Simulation summary

With r²SCAN+rVV10, we obtain for the reaction SiHCl3(g) → SiHCl2* + Cl* (dissociative adsorption) at two neighbouring atoms of a step's edge (bare Si and bare Si) on otherwise H-passivated 4H-SiC(000$\bar{1}$) surface with bilayer-high steps (2.62 nm² supercell) (remark: its electronic state is in doubt) a Bader charge of the reacting Cl atom at the transition state of -0.79 e.